Q: What does r2SCAN+SOC give for Cl substituting for S (next to 2 Hg and 2 Zn) in HgZn5S3Se3 (space group Pm) (1 in 6) (remark: doubtful: it includes the strain energy of another functional's geometry)?
A: The ΔE_sub is 0.88 eV.

Q: What does HSE give for Sr on the Ba site in BaZnIn4 (space group P2_1/m) (substitution level 1/4)?
A: The ΔE_sub is 0.24 eV.

Task: estimate the HSE result for Sb on the Te site (5-fold site) in CsRbTe3 (space group Cc) (substitution level 1/18) (remark: doubtful: it includes the strain energy of another functional's geometry).
Answer: ΔE_sub 0.45 eV

Q: What does GGA-PBEsol give for N on the O site (3-fold site) in SrTi2Nb2O6 (space group Cmmm) (substitution level 1/18)?
A: The ΔE_sub is 3.09 eV.

Task: estimate the PET-OMat-S+D3(BJ) (machine-learned potential) result for Cl on the Se site (site 5 of 7) in W3MoSe7Te (space group Pm) (substitution level 1/28).
Answer: ΔE_sub 0.31 eV

Task: estimate the DFT-LDA result for a substitutional In atom (site 1 of 4) in Al (space group P31m) (substitution level 1/54) (remark: doubtful: it includes the strain energy of another functional's geometry).
Answer: ΔE_sub 0.70 eV

Q: What does MS-PBEl give for Nb on the Ti site (next to 8 Ru) in Ti4MoRu3 (space group P4/mmm) (substitution level 1/16) (remark: doubtful: it includes the strain energy of another functional's geometry)?
A: The ΔE_sub is 0.78 eV.

Task: estimate the PET-MAD-S 1.6 (machine-learned potential) result for Ca on the Sr site (site 1 of 2) in Sr2CuGa (space group R3m) (substitution level 1/14).
Answer: ΔE_sub -0.01 eV

Task: estimate the SevenNet-l3i5+D3(BJ) (machine-learned potential) result for Ti substituting for Ga (site 3 of 6) in Ga6AlP3As4 (space group Cm) (1 in 18).
Answer: ΔE_sub 0.16 eV

Task: estimate the rMS-RPBEl result for Pb on the In site (site 3 of 4) in In4Al3As2Sb5 (space group Cm) (substitution level 1/12) (remark: doubtful: it includes the strain energy of another functional's geometry).
Answer: ΔE_sub 0.95 eV

Task: estimate the MS-PBEl result for P on the Se site (site 2 of 3) in TaWSSe3 (space group P-3m1) (substitution level 1/18) (remark: doubtful: it includes the strain energy of another functional's geometry).
Answer: ΔE_sub 1.35 eV

Q: What does r2SCAN+D3(BJ)-ATM give for Se on the Mg site in MgVO3 (space group Cmcm) (substitution level 1/8) (remark: doubtful: it includes the strain energy of another functional's geometry)?
A: The ΔE_sub is 6.50 eV.

Task: estimate the GGA-PBEsol result for F on the B site (site 3 of 3) in ω-WB2 (substitution level 1/32).
Answer: ΔE_sub 1.83 eV

Q: What does r²SCAN give for Al on the W site in HfWSi (space group Pnma) (substitution level 1/8)?
A: The ΔE_sub is 0.55 eV.

Task: estimate the PET-MAD-S 1.6 (machine-learned potential) result for Zr on the Hf site in Sc3HfPd4 (space group R-3m) (substitution level 1/4).
Answer: ΔE_sub 0.08 eV

Task: estimate the r²SCAN result for Au on the In site in hexagonal YInO3 (space group P6_3cm) (substitution level 1/6).
Answer: ΔE_sub 4.91 eV

Task: estimate the GGA-PBEsol result for Al on the Zn site in MgCdZn2S4 (space group I-42m) (substitution level 1/8).
Answer: ΔE_sub 0.73 eV

Task: estimate the MACE-MPA-0 (machine-learned potential) result for Al on the Sn site in HfPd9Sn2 (space group P4/mmm) (substitution level 1/4).
Answer: ΔE_sub -0.42 eV

Task: estimate the SevenNet-0 (machine-learned potential) result for Zn on the Al site (next to 7 Al, 6 Fe and 1 La) in LaFe5Al7 (space group C2) (substitution level 1/14).
Answer: ΔE_sub 0.50 eV

Q: What does PET-MAD-S 1.6 (machine-learned potential) give for Bi substituting for Te (3-fold site) in BaYAgTe3 (space group Cmcm) (1 in 18)?
A: The ΔE_sub is 2.13 eV.

Q: What does PET-OMAD-S (machine-learned potential) give for Cu substituting for Ag in AgAlO2 (space group P63/mmc) (1 in 8)?
A: The ΔE_sub is -0.20 eV.

Task: estimate the GGA-PBEsol result for Be substituting for Ga in SC16 GaAs (space group Pa-3) (1 in 32).
Answer: ΔE_sub 0.35 eV

Q: What does GGA-PBEsol give for Cl on the F site in SrAuF4 (space group I4/mcm) (substitution level 1/16)?
A: The ΔE_sub is 1.75 eV.

Task: estimate the HSE result for V substituting for Fe in LiLa2FeO6 (space group R-3) (1 in 4) (remark: not the ground state; doubtful: it includes the strain energy of another functional's geometry).
Answer: ΔE_sub -4.77 eV